DFT results

LiAgSO4 (I-4), (100) surface, 12.7 Å film
functional: MS0
valence band maximum below the vacuum level: 6.8 eV

Bi2ZnF12, O_F (site 2 of 6) in a sheet, 2.78% O doping
functional: r²SCAN+D3(BJ)
valence band maximum below the vacuum level: 10.2 eV

AsP3 (#8), freestanding sheet, 1L nanosheet
functional: r²SCAN+D3(BJ)
remark: doubtful
valence band maximum below the vacuum level: 6.3 eV

NbRhO4 (#13), (001)-oriented surface, 12.8 Å thick
functional: DFT-r2SCAN
valence band maximum below the vacuum level: 6.1 eV

AgRbH2Br4 (#23), (010)-oriented surface, 8.1 Å thick
functional: r²SCAN+D3(BJ)-ATM
valence band maximum below the vacuum level: 6.0 eV

Zr2HfCa3N6 (#12), (100)-oriented surface, 21.1 Å thick
functional: DFT (LDA)
valence band maximum below the vacuum level: 3.6 eV

Cd2BeMgTe4 (#8), (010)-oriented surface, 8.8 Å thick
functional: MS1
valence band maximum below the vacuum level: 5.6 eV

RuCs4O4, (010) slab, thickness ≈ 13 Å, indices referred to the ordered cell
functional: AM05
valence band maximum below the vacuum level: 2.4 eV